Simulation summary

We ran r2SCAN+rVV10 on C3H15Cl3MnNO3P (P21) and found that its electron mass in a direction 4° away from the perpendicular to the b–c plane is 4.5 m₀, its electron effective mass in a direction tilted 4 degrees from the c axis is 5.5 m₀ and its b-axis electron effective mass is 6.7 m₀.

We ran r²SCAN on HfCr2CP (#63) and found that its P 3p-band center vs. E_F (occupied states) is -5.37 eV.

We ran r2SCAN+rVV10 on LaCuTeS (#166) and found that its D_calc is 5.87 g/cm³.

We ran r2SCAN+rVV10 on CsTmZnTe3 (#63) and found that its average volume of cesium atoms by Bader partitioning is 38.8 Å³, its average volume of thulium atoms by Bader partitioning is 16.3 Å³, its average volume of zinc atoms by Bader partitioning is 16.2 Å³ and its average volume of tellurium atoms by Bader partitioning is 46.0 Å³.